{"formula": "Si2CGe", "sg": "C2", "case": "(100)-oriented surface, t_film = 6.9 Å", "xc": "rMS-RPBEl", "remark": "doubtful: it includes the strain energy of another functional's geometry", "surface energy per unit area [J m-2]": 1.1}
{"formula": "Y3Rh2PdIn3", "sg": "P-62m", "case": "(10-10)-oriented surface, t_film = 6.5 Å", "xc": "WC", "computed bandgap energy [eV]": 0.0}
{"formula": "Cs3Rb2AuBi2", "sg": "R-3m", "case": "neutral Cs-site vacancy (V_Cs) (next to 6 Bi, 2 Cs and 6 Rb), supercell of 32 atoms", "xc": "r²SCAN+D4", "total spin moment per cell [μB]": 1, "maximum atom-resolved spin moment [μB]": 0.045}
{"formula": "TaMo2", "sg": "P4/mmm", "case": "(110)-oriented surface, t_film = 4.5 Å", "xc": "GGA-PBEsol", "surface energy per unit area [J m-2]": 3.1}